crystal; space group; case; theory; remark; result
ZB indium monophosphide; -; complex of a phosphorus antisite on the indium site and beryllium incorporated on the indium sublattice, charge +1, Cs symmetry, local vibrational mode: the 8th highest of 14 found about its light atoms, mostly of atoms other than the defect's Be and P, in a phonon gap; r2SCAN meta-GGA; "its lab check passed, but had no case like this; further local modes may be missing; the cell may be too small"; harmonic vibrational wavenumber 258 cm⁻¹
p(2×2)-O on Ru(0001) at a quarter monolayer in hcp hollows; -; "band of the rock of CH3 bonded to C (mixed with the C-C stretch of CH bonded to two C and Pt; the lower in wavenumber of 2 such; one mode per cell) at the reacting site after the step Pt(MeCp)Me3 → Pt(MeCp)Me2* + Me*, cell area 1.0 nm²"; r²SCAN+rVV10; "such values missed their lab check in r2SCAN+rVV10; the product may have lower forms"; "ω_harm 981 cm⁻¹; harmonic wavenumber after deuteration (H → D) 773 cm⁻¹"
hexagonal gallium mononitride; -; complex of the nitrogen self-interstitial and boron incorporated on the gallium sublattice, charge 0, Cs symmetry, local vibrational mode: the 3rd highest of 10; RPBE at r²SCAN's lattice; -; harmonic vibrational wavenumber 792 cm⁻¹
adsorbate-free Mo(110); -; "band of the bend of NH bonded to C and two Mo (mixed with the bend of CH bonded to two C and Mo; the 3rd highest in wavenumber of 3 such; one mode per cell) at the reacting site after the step aniline → NHPh* + H* (aniline dissociates at a bond to H), cell area 1.1 nm²"; r²SCAN+rVV10; "such values missed their lab check in r2SCAN+rVV10; the product may have lower forms"; ω_harm 727 cm⁻¹
adsorbate-free Ir(111); -; "band of the C-C stretch of CH bonded to two C and Ru (the lower in wavenumber of 2 such; one mode per cell) at the reacting site after the step RuCp2 → Ru(C5H5)* + C5H5*, cell area 1.0 nm²"; DFT (PBEsol); "such values missed their lab check in r2SCAN+rVV10; the product may have lower forms"; ω_harm 1116 cm⁻¹
adsorbate-free Rh(111); -; "band of the in-plane vibration of H bonded to three Rh (the lower in wavenumber of 2 such; one mode per cell) at the reacting site after the step H2O → OH* + H* (H2O dissociates at a bond to H), cell area 1.0 nm²"; DFT (PBEsol); "such values missed their lab check in r2SCAN+rVV10; the product may have lower forms"; ω_harm 780 cm⁻¹
SiO2(101) (α-cristobalite, 4.9 single silanols/nm²); -; gain peak (mostly the rock of CH3 bonded to N) in the infrared difference spectrum (after less before, reacting groups only, field normal to the surface, 20 cm-1 line width) of the step Al-O-H* + Hf(NMe2)4 → Al-O-Hf(NMe2)3* + HNMe2 (earlier: AlMe3 monomer binds at O-H and loses Me as CH4, then H2O replaces the grafted group's Me with OH, releasing CH4 (twice)), cell area 1.6 nm²; r²SCAN+rVV10; "such values missed their lab check in r2SCAN+rVV10; the product may have lower forms"; ω_harm 1280 cm⁻¹
otherwise H-passivated Si(001)-(2×1) surface; -; "band of the bend of SiH bonded to three Si (the lower in wavenumber of 2 such; one mode per cell) at the reacting site after the step BH3(g) → BH2* + H* (at neighbouring atoms of two dimers in one row (bare Si and bare Si)), cell area 2.4 nm²"; rev-vdW-DF2; the product may have lower forms; ω_harm 577 cm⁻¹
hydroxylated monoclinic HfO2(-111) slab carrying 2.3 bridging and 2.3 terminal OH groups per square nanometer; -; "band of the antisymmetric Hf-O stretch of O bonded to three Hf and Si (mixed with the skeletal bend at Si bonded to three Cl and two O; one mode per cell) at the reacting site after the step O-H* + SiCl4 → O-SiCl3* + HCl, cell area 1.3 nm²"; DFT (PBEsol); "such values missed their lab check in r2SCAN+rVV10; the product may have lower forms; less sure, as it couples to atoms that were held"; ω_harm 516 cm⁻¹
zinc-blende GaAs; F-43m; As on Ga's site next to C on As's site, charge +1, C3v symmetry, local vibrational mode: the 2nd highest of 2, mainly a stretch of As-C; HSE06 at r²SCAN's lattice; -; vibrational wavenumber in the harmonic approximation using a cell with 64 sites and a single k point 504 cm⁻¹
adsorbate-free Al(111); -; "band of the bend of CH bonded to Al and two C (mixed with the bend of CH bonded to two C; one mode per cell) at the reacting site after the step RuCp2 → Ru(C5H5)* + C5H5*, cell area 1.1 nm²"; DFT (PBEsol); "such values missed their lab check in r2SCAN+rVV10; the product may have lower forms"; ω_harm 698 cm⁻¹
β-Si3N4(0001) with 6.0 NH2/nm² and 6.0 NH/nm²; -; band of the antisymmetric Si-N stretch of NH bonded to two Si (2 modes per cell) at the reacting site before the step N-H* + HfBr4 → N-HfBr3* + HBr, cell area 1.5 nm²; r²SCAN+rVV10; "such values missed their lab check in r2SCAN+rVV10; less sure, as it couples to atoms that were held"; intensity-weighted ⟨ν̃_harm⟩ 948 cm⁻¹
MgO; Fm-3m; Al on Mg's site next to B on Mg's site, charge +2, Cs symmetry, local vibrational mode: the 2nd highest of 4; PBEsol at r²SCAN's lattice; its lab check passed, but had no case like this; vibrational wavenumber in the harmonic approximation using a cell with 78 sites and a single k point 1131 cm⁻¹
Si0.5Ge0.5(100) with each dimer bearing OH at its Si end and H at its Ge end, on alternating sides from dimer to dimer along the row; -; "band of the Si-O stretch of OH bonded to Si (mixed with the motion of the slab's own bonds; bend of OH bonded to Si; 2 modes per cell) at the reacting site after the step O-H* + HfCl4 → O-HfCl3* + HCl, cell area 1.2 nm²"; r²SCAN+rVV10; "one random arrangement of the alloy; the product may have lower forms"; "intensity-weighted ⟨ν̃_harm⟩ 896 cm⁻¹; harmonic wavenumber after deuteration (H → D) 848 cm⁻¹"
germanium-I; -; complex of an oxygen interstitial defect and a substitutional arsenic dopant, at the measured lattice, charge +1, C1 symmetry, local vibrational mode: the 2nd highest of 2; r2SCAN meta-GGA; -; "harmonic vibrational wavenumber 442 cm⁻¹; vibrational wavenumber in the harmonic approximation using a cell with 64 sites and a single k point 440 cm⁻¹; harmonic frequency ω with the defect oxygen atom labeled as ¹⁸O instead of ¹⁶O 429 cm⁻¹"
a-InGaZnO4 (6.9 OH/nm²); -; band of the rock of SiH2 bonded to N and O (one mode per cell) at the reacting site before the step O-H* + O-SiH2(NEt2)* → (O)2SiH2* + HNEt2 (earlier: SiH2(NEt2)2 binds at O-H and loses NEt2 as HNEt2), cell area 1.2 nm²; rev-vdW-DF2; "such values missed their lab check in r2SCAN+rVV10; one small patch, and a learned potential made the glass"; ω_harm 681 cm⁻¹
zincite (zinc monoxide); -; complex of the zinc self-interstitial and nitrogen incorporated on the oxygen sublattice, charge +1, C1 symmetry, local vibrational mode: the 2nd highest of 3 found about its light atoms; HSE06 at r²SCAN's lattice; "its lab check passed, but had no case like this; may lie within the host's longitudinal optical band"; harmonic vibrational wavenumber 613 cm⁻¹
h-boron nitride; -; complex of a vacant boron site and a nitrogen antisite on the boron site, at the measured lattice, charge 0, Cs symmetry, local vibrational mode: the only one, mainly a stretch of N-N; HSE06 hybrid DFT; may lie within the host's longitudinal optical band; harmonic vibrational wavenumber 1633 cm⁻¹
monoclinic ZrO2; P21/c; C on O's site next to Ca on Zr's site, charge -1, at a 3-fold site of O, C1 symmetry, local vibrational mode: the only one, mainly a stretch of O-C; r2SCAN meta-GGA; its lab check passed, but had no case like this; "harmonic vibrational wavenumber 922 cm⁻¹; vibrational frequency in the harmonic approximation with the defect's C labelled as ¹³C rather than ¹²C 898 cm⁻¹; harmonic vibrational frequency with ¹⁸O substituted for ¹⁶O at an O site 1.44 Å from the defect C atom 907 cm⁻¹"
hydroxylated α-Al2O3(0001), with 15.3 bridging OH per nm²; -; band of the O-H stretch of OH bonded to two Al (one mode per cell) at the reacting site after the step O-H* + RuCp2 → O-Ru(C5H5)* + CpH, 1.4 nm² cell; rev-vdW-DF2; "such values missed their lab check in r2SCAN+rVV10; the product may have lower forms"; ω_harm 3675 cm⁻¹
cubic yttrium sesquioxide; Ia-3, cubic; complex of the oxygen self-interstitial and silicon incorporated on the yttrium sublattice, charge -1, C1 symmetry, local vibrational mode: the 2nd highest of 5 found about its light atoms; r2SCAN meta-GGA; its lab check passed, but had no case like this; "harmonic vibrational wavenumber 887 cm⁻¹; harmonic frequency with the defect's ²⁸Si replaced by ³⁰Si 874 cm⁻¹"
A-type lanthanum sesquioxide; -; complex of silicon incorporated on the lanthanum sublattice and aluminum incorporated on the lanthanum sublattice, charge -1, C1 symmetry, local vibrational mode: the highest of 7, mainly a stretch of O-Al; RPBE at r²SCAN's lattice; "its lab check passed, but had no case like this; the structure may be metastable in r2SCAN"; harmonic vibrational wavenumber 694 cm⁻¹
cubic diindium trioxide; -; complex of zinc incorporated on the indium sublattice and nitrogen incorporated on the oxygen sublattice, charge +4, C1 symmetry, local vibrational mode: the 2nd highest of 4 found about its light atoms, mainly a stretch of O-N; PBEsol at r²SCAN's lattice; "its lab check passed, but had no case like this; the defect has a further local mode, which wasn't calculated"; harmonic vibrational wavenumber 1294 cm⁻¹